crystal, symmetry, method, remark, mixing energy relative to PdGeS and PdGeSe in the Pca21 structure [meV atom⁻¹]
Pd4Ge4SeS3, P1, HSE06, doubtful: it includes the strain energy of another functional's geometry, 7.295
Pd4Ge4Se3S, P1, LDA, doubtful: it includes the strain energy of another functional's geometry, 8.887